DFT results

[LAK on r2SCAN geometries] a-GaZnO (Ga:Zn = 5:1), O atom (bonded to 4 Ga; 3.54 Å from the defect) at an O vacancy holding one H (charge -1; as H on metal; the missing O was bonded to 2 Ga and 1 Zn; nearest metals Ga at 1.4 Å, Ga at 1.8 Å, Zn at 2.8 Å, Ga at 3.2 Å and Ga at 3.3 Å) (remark: such values missed their lab check; a learned potential made the glass; metals trap two of the electrons): ¹⁷O quadrupole coupling constant (C_Q) = -1.99 MHz
[HSE06 on r2SCAN geometries] In-Ga-Zn oxide (amorphous, 2:3:1 metal atomic ratio), O atom (bonded to 2 Ga and 1 Zn; 3.29 Å from the defect) at an O vacancy holding one H (charge +1; as H on metal; the missing O was bonded to 3 In and 1 Ga; nearest metals In at 2.3 Å, In at 2.4 Å, Ga at 2.4 Å, In at 2.5 Å and Ga at 2.8 Å) (remark: such values missed their lab check; a learned potential made the glass): ¹⁷O quadrupole coupling constant (C_Q) = 5.79 MHz
[r²SCAN] amorphous In₂O₃ (a-In₂O₃), O atom (bonded to 4 In at 2.16 to 2.24 Å), defect-free, quenched sample 5 (remark: such values missed their lab check; a learned potential made the glass): ¹⁷O quadrupole coupling constant (C_Q) = 2.05 MHz, electric field gradient asymmetry parameter = 0.60
[LAK on r2SCAN geometries] a-InZnO (In:Zn = 1:1), O atom (bonded to 1 In and 3 Zn; 2.98 Å from the defect) at an O vacancy (charge +2; the missing O was bonded to 4 In; nearest metals In at 2.2 Å, In at 2.3 Å, In at 2.4 Å, In at 2.8 Å and Zn at 3.2 Å) (remark: such values missed their lab check; a learned potential made the glass): ¹⁷O quadrupole coupling constant (C_Q) = -0.93 MHz